MS1 gives a neutral Cr vacancy in ZrCr2Al4 (I4/mmm) (28-atom cell) (remark: doubtful) a spin polarisation near the Fermi level of 2.47 %, a net spin moment of the cell of 8.429 μB and a largest spin moment on one atom of 2.978 μB.

DFT-r2SCAN gives an iron-on-rhodium substitution (Fe_Rh) in Rh₂CuGe (No. 225) (substituted fraction x = 1/16) a spin polarisation near the Fermi level of -19.60 %, a net spin moment of the cell of 3.055 μB and a largest spin moment on one atom of 3.039 μB.

DFT-r2SCAN predicts that a neutral vacant oxygen site (Va_O) (5-fold site) in Ca₆VO₈ (No. 139) (30-atom supercell) has a spin polarisation near the Fermi level of 99.65 %, a net spin moment of the cell of 4.001 μB and a largest spin moment on one atom of 1.603 μB.

HISS predicts that a (110)-oriented surface of ScHfCo₂ (No. 123) (6.6 Å thick) has a spin polarisation near the Fermi level of 20.62 % and a largest spin moment on one atom of 1.703 μB.

DFT-r2SCAN gives a silver-on-nickel substitution (Ag_Ni) (site 2 of 2) in Ni₆ZnSn (No. 187) (substituted fraction x = 1/18) (remark: doubtful) a spin polarisation near the Fermi level of -36.12 % and a net spin moment of the cell of 3.644 μB.

DFT-HSE06 predicts that a (100)-oriented surface of MnNiCu₂ (No. 119) (3.6 Å thick) (remark: doubtful) has a spin polarisation near the Fermi level of -6.96 %.

HISS gives a (110)-oriented surface of Co₂Ni₂GeSi₃ (No. 42) (4.4 Å thick) (remark: doubtful) a spin polarisation near the Fermi level of 11.47 %.

WC gives a hafnium-on-tantalum substitution (Hf_Ta) in TaVPd₆ (No. 123) (substituted fraction x = 1/4) (remark: doubtful: the average over energy may be far from the value at the Fermi level itself, and can even change the other way) a spin polarisation near the Fermi level of 82.51 %.

DFT-r2SCAN gives a platinum-on-palladium substitution (Pt_Pd) (site 1 of 2) in RhPd₃ (No. 139) (substituted fraction x = 1/24) a spin polarisation near the Fermi level of -22.63 %.

DFT-HSE06 gives the (110) surface of FePt2Zn (P4/mmm) (7.8 Å film) (remark: doubtful) a spin polarisation near the Fermi level of -43.77 %.

DFT-PBEsol predicts that an iridium-on-rhodium substitution (Ir_Rh) in YbRh₂ (No. 227) (substituted fraction x = 1/16) has a spin polarisation near the Fermi level of -25.99 % and a largest spin moment on one atom of 0.256 μB.

AM05 gives Pd₂NiAu (No. 123) (remark: doubtful: the average over energy may be far from the value at the Fermi level itself, and can even change the other way) a spin polarisation near the Fermi level of -50.70 %.

DFT-r2SCAN predicts that ZrSc3Co8Al4 (Pm-3m) (remark: doubtful) has a spin polarisation near the Fermi level of 12.08 %.

DFT-r2SCAN predicts that a cobalt-on-iron substitution (Co_Fe) in BaFeO₃ (No. 221) (dopant: Co, 12.5%) (remark: doubtful) has a spin polarisation near the Fermi level of -21.95 %.

DFT-PBEsol predicts that rhenium on a lattice site (Re_Ag) in elemental silver (substituted fraction x = 1/27) has a spin polarisation near the Fermi level of -22.64 %.

DFT-r2SCAN gives MoMnCo₆ (No. 38) (remark: doubtful) a spin polarisation near the Fermi level of -28.69 % and a largest spin moment on one atom of 3.384 μB.

r2SCAN+rVV10 predicts that a neutral vacant oxygen site (Va_O) (next to 1 V) in VRuMo₂O₁₀ (No. 75) (28-atom supercell) (remark: doubtful) has a spin polarisation near the Fermi level of 46.14 % and a net spin moment of the cell of 3.917 μB.

DFT-r2SCAN predicts that the (001) surface of Co3Si (Cmcm) (10.9 Å film) (remark: doubtful) has a spin polarisation near the Fermi level of -34.69 %.

DFT (LDA) predicts that an oxygen-on-fluorine substitution (O_F) in NaRhF₆ (No. 225) (dopant: O, 16.7%) has a spin polarisation near the Fermi level of 35.34 %, a net spin moment of the cell of 2.467 μB and a largest spin moment on one atom of 1.093 μB.

DFT-PBEsol gives Eu substituting for Ba (site 2 of 2) in Ba3Hf2BiO9 (P-3) (1 in 9) a spin polarisation near the Fermi level of 52.33 %, a net spin moment of the cell of 4.588 μB and a largest spin moment on one atom of 6.355 μB.

DFT (LDA) predicts that Rh substituting for Co in MnCo2Sn (Fm-3m) (1 in 16) (remark: doubtful: the average over energy may be far from the value at the Fermi level itself, and can even change the other way) has a spin polarisation near the Fermi level of 26.97 %.

DFT (LDA) gives a (112̄0)-oriented surface of CoPdNi₃ (No. 160) (3.8 Å thick) (remark: doubtful) a spin polarisation near the Fermi level of -75.17 %.

DFT-r2SCAN gives a (101)-oriented surface of Sr₃Co₂O₄Cl₂ (No. 139) (7.6 Å thick) (remark: doubtful) a spin polarisation near the Fermi level of -12.92 %.

DFT-HSE06 predicts that a (111)-oriented surface of L12 USn₃ (5.2 Å thick) (remark: not the ground state) has a spin polarisation near the Fermi level of 5.66 %.